CaAu2GeS4 in I222, No. 23 / r2SCAN / mean electron mass 0.33 electron masses